Simulation summary

PdNi₃Ge₄ (Pm) (external pressure of 3 GPa) was studied in PBE, where its maximum first-shell bond length around nickel equals 2.865 Å and its volume strain εV equals -2.164 %.